Simulation summary

| Compound | System | Theory | Remark | Potential energy (relative to the slab at rest and the projectile far away) [eV] |
|---|---|---|---|---|
| Si(100)-(2×1), with one F on each dimer atom | one impact of a neutral 25 eV Ar atom, incident along the normal, on a line that passes 1.28 Å from F 1.5 Å above the top and 1.26 Å from Si at the top, slab at 0 K, at the moment of the greatest force on the projectile | RPBE on r2SCAN geometries | not checked against measurements; one trajectory, not a mean | 4.91 |
| Pt(111) without adsorbates | one impact of a neutral 4 eV Xe atom, 45° off-normal incidence, aimed along a line 1.53 Å from one top-layer Pt atom and 1.54 Å from another, substrate temperature 0 K, at the instant of maximum force on the projectile | r2SCAN+rVV10 on r2SCAN geometries | not checked against measurements; one trajectory, not a mean | 1.25 |